Crystal	Symmetry	System	Functional	Remark	Result
WSiC2	P3m1	P substituting for C (next to 3 Si and 1 W), 25% P	r2SCAN+rVV10	-	electronic DOS in a window of about ±0.4 eV centered on the Fermi energy 0.417 states/eV per atom
Ti₂Ni₂In	P4₂/mnm, no. 136	-	PBEsol	-	electronic DOS in a window of about ±0.4 eV centered on the Fermi energy 0.750 states/eV per atom
Si5Ge3Sn2	R3m	Sb substituting for Sn (next to 4 Si), 25% Sb	r²SCAN	-	electronic DOS in a window of about ±0.4 eV centered on the Fermi energy 0.206 states/eV per atom
MoReS₂Te₂	Imm2, no. 44	antimony on the rhenium site (Sb_Re), 1/4 substitution	revTPSS	-	electronic DOS in a window of about ±0.4 eV centered on the Fermi energy 0.428 states/eV per atom
TaTi₃N₄	P3̄m1, no. 164	-	optB88-vdW	-	electronic DOS in a window of about ±0.4 eV centered on the Fermi energy 0.604 states/eV per atom
NbSnS₂Se₂	P3m1, no. 156	bismuth on the sulfur site (Bi_S) (next to 3 Nb), 1/8 substitution	LDA	-	electronic DOS in a window of about ±0.4 eV centered on the Fermi energy 0.378 states/eV per atom
TaMoC2	P-6m2	neutral H interstitial, 36-atom cell	LDA	-	electronic DOS in a window of about ±0.4 eV centered on the Fermi energy 0.480 states/eV per atom
Ga₆N₅P	P3m1, no. 156	-	r²SCAN	-	electronic DOS in a window of about ±0.4 eV centered on the Fermi energy 0.036 states/eV per atom
Si₃C₂	R3̄m, no. 166	neutral carbon antisite on the silicon site (C_Si) (next to 1 C), supercell of 40 atoms	GFN1-xTB (tight binding)	-	electronic DOS in a window of about ±0.4 eV centered on the Fermi energy 0.119 states/eV per atom
CuSnO₂	P4mm, no. 99	antimony on the copper site (Sb_Cu), 1/8 substitution	PBE+D3(BJ)	-	electronic DOS in a window of about ±0.4 eV centered on the Fermi energy 0.273 states/eV per atom
AuInO₂	R3̄m, no. 166	nitrogen on the oxygen site (N_O), dopant: N, 25%	PBEsol	-	electronic DOS in a window of about ±0.4 eV centered on the Fermi energy 0.453 states/eV per atom
SrAl₂Ga₂	I4/mmm, no. 139	-	PBEsol+D3(BJ)	-	electronic DOS in a window of about ±0.4 eV centered on the Fermi energy 0.320 states/eV per atom
pyrite-type palladium disulfide	Pa3̄, no. 205	-	PW91	-	electronic DOS in a window of about ±0.4 eV centered on the Fermi energy 0.566 states/eV per atom
SnGe₄C	P3m1, no. 156	antimony on the tin site (Sb_Sn), 1/4 substitution	PBE	-	electronic DOS in a window of about ±0.4 eV centered on the Fermi energy 0.197 states/eV per atom
cubic Laves phase TaCo₂	-	-	PBE	-	electronic DOS in a window of about ±0.4 eV centered on the Fermi energy 1.450 states/eV per atom; spin polarization near the Fermi level -12.54 %; largest single-site spin moment (m_max) 0.342 Bohr magnetons
NbWS₂Se₂	P6̄m2, no. 187	-	LDA	-	electronic DOS in a window of about ±0.4 eV centered on the Fermi energy 0.403 states/eV per atom
HfSSe	P6̄m2, no. 187	arsenic on the selenium site (As_Se), 1/8 substitution	PBE	doubtful	electronic DOS in a window of about ±0.4 eV centered on the Fermi energy 0.301 states/eV per atom
Ag₂Cu₂Al	R3m, no. 160	silicon on the aluminum site (Si_Al), dopant: Si, 25%	PBE	-	electronic DOS in a window of about ±0.4 eV centered on the Fermi energy 0.280 states/eV per atom
Fe₃Co₄Ni₅	Pmm2, no. 25	-	MS2	-	electronic DOS in a window of about ±0.4 eV centered on the Fermi energy 0.563 states/eV per atom; spin polarization near the Fermi level -42.53 %; largest single-site spin moment (m_max) 2.940 Bohr magnetons
CdI2-type palladium ditelluride	-	chlorine on the tellurium site (Cl_Te), doped at 1 in 18, biaxially strained by +0.8% in the (0001) plane	PBE	-	electronic DOS in a window of about ±0.4 eV centered on the Fermi energy 0.499 states/eV per atom
Th₈Cd₃Cu	P422, no. 89	gallium on the cadmium site (Ga_Cd) (site 3 of 3), 1/6 substitution	PBEsol	-	electronic DOS in a window of about ±0.4 eV centered on the Fermi energy 1.176 states/eV per atom
HfTiBN	R3m, no. 160	selenium on the boron site (Se_B), dopant: Se, 14.3%	PBE	-	electronic DOS in a window of about ±0.4 eV centered on the Fermi energy 0.261 states/eV per atom
D023 ZrAl3	I4/mmm	Zn substituting for Al (site 2 of 3), 3.33% Zn	rSCAN	-	electronic DOS in a window of about ±0.4 eV centered on the Fermi energy 0.258 states/eV per atom
ordered Hf₀.₅Ti₀.₅N	P6̄m2, no. 187	neutral hafnium-site vacancy (V_Hf), supercell of 36 atoms	PBEsol	-	electronic DOS in a window of about ±0.4 eV centered on the Fermi energy 0.291 states/eV per atom
Ga₃AsSb₂	P3m1, no. 156	neutral antimony self-interstitial (Sbᵢ), supercell of 24 atoms	PW91	-	electronic DOS in a window of about ±0.4 eV centered on the Fermi energy 0.143 states/eV per atom
NbSiC₂	P3m1, no. 156	-	SCAN	-	electronic DOS in a window of about ±0.4 eV centered on the Fermi energy 0.242 states/eV per atom
SrCuSb	P6₃/mmc, no. 194	-	LDA	doubtful	electronic DOS in a window of about ±0.4 eV centered on the Fermi energy 0.139 states/eV per atom
Nb₂WVO₈	Cmm2, no. 35	-	optB88-vdW	not the ground state	electronic DOS in a window of about ±0.4 eV centered on the Fermi energy 0.376 states/eV per atom; spin polarization near the Fermi level 12.16 %; largest single-site spin moment (m_max) 1.531 Bohr magnetons
B2 ruthenium aluminide	Pm3̄m, no. 221	neutral ruthenium-site vacancy (V_Ru), supercell of 32 atoms	PBE	-	electronic DOS in a window of about ±0.4 eV centered on the Fermi energy 0.712 states/eV per atom
FeB-type titanium monosilicide	Pnma, no. 62	neutral hydrogen interstitial (Hᵢ), supercell of 32 atoms	LDA	-	electronic DOS in a window of about ±0.4 eV centered on the Fermi energy 0.412 states/eV per atom
zinc-blende cupric oxide	-	nitrogen on the oxygen site (N_O), dopant: N, 6.25%	PBEsol	-	electronic DOS in a window of about ±0.4 eV centered on the Fermi energy 0.998 states/eV per atom
1T-platinum ditelluride	-	-	PBE	doubtful	electronic DOS in a window of about ±0.4 eV centered on the Fermi energy 0.375 states/eV per atom